| Crystal | Symmetry | Method | Result |
|---|---|---|---|
| Pt₃Zn₅ | Cmmm | r²SCAN | ratio of absorption cross-section to particle volume for a small sphere suspended in water at wavelengths of 400 to 700 nm 19 μm²/μm³; ratio of absorption cross-section to particle volume for a small sphere suspended in water at wavelengths of 700 to 1350 nm 4.5 μm²/μm³ |
| Tl3La2CeS6 | C2/m | r2SCAN+rVV10 | d_NN(Ce–S) 2.86 Å; d_NN(La–S) 2.89 Å; d_NN(Tl–S) 3.25 Å |
| SbOBr | C2/m | r2SCAN+rVV10 | d_NN(Sb–O) 2.00 Å; d_NN(Sb–Br) 2.61 Å |
| Cs₄RhO₅ | I4 | r²SCAN | total magnetic moment per atom 0.00 μB per atom |